When an O atom (bonded to 3 In; 2.54 Å from the defect) at interstitial H (charge +1; as a hydroxyl; nearest metals In at 2.6 Å, In at 2.7 Å, In at 2.8 Å, Ga at 2.9 Å and In at 3.5 Å) in a-InGaO (In:Ga = 3:1) is calculated with DFT-r2SCAN (remark: such values missed their lab check; a learned potential made the glass), the nuclear quadrupole coupling constant C_Q of ¹⁷O is 5.55 MHz and the asymmetry parameter η of the electric field gradient tensor is 0.16.
We ran DFT-r2SCAN on an O atom (bonded to 2 Ga and 1 Zn; 2.84 Å from the defect) at an O vacancy (charge +2; the missing O was bonded to 2 Ga and 1 Zn; nearest metals Zn at 2.7 Å, Ga at 2.7 Å, Ga at 3.1 Å, Zn at 3.7 Å and Ga at 3.8 Å) in a-GaZnO (Ga:Zn = 1:1) (remark: such values missed their lab check; a learned potential made the glass) and found that its nuclear quadrupole coupling constant C_Q of ¹⁷O is 5.04 MHz and its asymmetry parameter η of the electric field gradient tensor is 0.50.
We ran r2SCAN with semicore states on an O atom (bonded to 3 Ga at 1.84 to 2.02 Å) in amorphous Ga₂O₃ (melt-quench model no. 3, without defects) (remark: such values missed their lab check; a learned potential made the glass) and found that its nuclear quadrupole coupling constant C_Q of ¹⁷O is 4.87 MHz.
When an O atom (bonded to 1 In, 1 Ga and 2 Zn at 1.81 to 2.59 Å) in amorphous phase of In-Ga-Zn-O with 1:1:4 cation stoichiometry (melt-quench model no. 2, without defects) is calculated with LAK on r2SCAN geometries (remark: such values missed their lab check; a learned potential made the glass), the nuclear quadrupole coupling constant C_Q of ¹⁷O is 2.02 MHz.
When an O atom (bonded to 1 In, 1 Ga and 1 Zn; 3.21 Å from the defect) at interstitial H (charge -1; as H on metal; nearest metals In at 1.8 Å, In at 1.9 Å, Zn at 2.2 Å, Zn at 2.9 Å and Zn at 3.2 Å) in amorphous phase of In-Ga-Zn-O with 1:1:2 cation stoichiometry is calculated with DFT-r2SCAN (remark: such values missed their lab check; a learned potential made the glass; usually not the lowest form at this charge; includes a lasting rearrangement of the glass), the nuclear quadrupole coupling constant C_Q of ¹⁷O is -3.42 MHz and the asymmetry parameter η of the electric field gradient tensor is 0.88.
We ran HSE06 on r2SCAN geometries on an O atom (bonded to 2 In and 2 Zn at 1.96 to 2.24 Å) in amorphous InGaZnO₄ with a low mass density of 4.75 g cm⁻³ (melt-quench model no. 7, without defects) (remark: such values missed their lab check; a learned potential made the glass) and found that its nuclear quadrupole coupling constant C_Q of ¹⁷O is 2.11 MHz.
When an O atom (bonded to 1 In, 1 Ga and 2 Zn; 3.21 Å from the defect) at interstitial H (charge +1; as a hydroxyl; nearest metals Zn at 2.4 Å, Ga at 2.4 Å, Ga at 2.5 Å, Ga at 2.5 Å and Zn at 2.6 Å) in amorphous phase of In-Ga-Zn-O with 1:3:6 cation stoichiometry is calculated with LAK on r2SCAN geometries (remark: such values missed their lab check; a learned potential made the glass; includes a lasting rearrangement of the glass), the nuclear quadrupole coupling constant C_Q of ¹⁷O is -3.15 MHz.
We ran HSE06 on r2SCAN geometries on an O atom (bonded to 3 In and 1 Zn; 3.96 Å from the defect) at an O vacancy holding one H (charge +1; as H on metal; the missing O was bonded to 3 In; nearest metals In at 2.1 Å, In at 2.3 Å, In at 2.4 Å, In at 2.9 Å and Zn at 3.2 Å) in amorphous phase of In-Ga-Zn-O with 10:1:1 cation stoichiometry (remark: such values missed their lab check; a learned potential made the glass) and found that its nuclear quadrupole coupling constant C_Q of ¹⁷O is 2.72 MHz.
When an O atom (bonded to 2 Ga and 1 Zn at 1.82 to 1.97 Å) in amorphous phase of In-Ga-Zn-O with 1:4:1 cation stoichiometry (melt-quench model no. 2, without defects) is calculated with r2SCAN with semicore states (remark: such values missed their lab check; a learned potential made the glass), the nuclear quadrupole coupling constant C_Q of ¹⁷O is 4.97 MHz.
When an O atom (bonded to 3 In and 1 Zn; 3.24 Å from the defect) at an O vacancy (charge 0; the missing O was bonded to 2 In, 1 Ga and 1 Zn; nearest metals Ga at 1.7 Å, In at 2.0 Å, In at 2.2 Å, Zn at 2.2 Å and Zn at 3.1 Å) in amorphous phase of In-Ga-Zn-O with 2:1:1 cation stoichiometry is calculated with LAK on r2SCAN geometries (remark: such values missed their lab check; a learned potential made the glass; it may ionize in a larger cell), the nuclear quadrupole coupling constant C_Q of ¹⁷O is 1.57 MHz.
When an O atom (bonded to 3 In and 1 Zn at 2.04 to 2.21 Å) in a-InZnO (In:Zn = 1:2) (melt-quench model no. 1, without defects) is calculated with LAK on r2SCAN geometries (remark: such values missed their lab check; a learned potential made the glass), the nuclear quadrupole coupling constant C_Q of ¹⁷O is 2.17 MHz.
When an O atom (bonded to 1 In, 1 Ga and 1 Zn; 2.92 Å from the defect) at an O vacancy (charge 0; the missing O was bonded to 1 In, 2 Ga and 1 Zn; nearest metals In at 1.4 Å, Ga at 1.8 Å, Zn at 2.5 Å, Ga at 2.5 Å and Ga at 3.5 Å) in amorphous phase of In-Ga-Zn-O with 1:2:1 cation stoichiometry is calculated with HSE06 on r2SCAN geometries (remark: such values missed their lab check; a learned potential made the glass), the nuclear quadrupole coupling constant C_Q of ¹⁷O is 4.53 MHz.